Calculated properties

C3H10N2TeZn in Pbcm, no. 57, (100)-oriented surface, H termination above CH2, from the bulk band edges; hybrid DFT (HSE06); ionization potential 4.37 eV
SbSiTe3 in R-3, (10-17) surface, ending in Te over Te (out of SiTe), Si (out of SiTe), Sb, Te and Te, from the bulk band edges; r²SCAN+rVV10; ionization potential 4.79 eV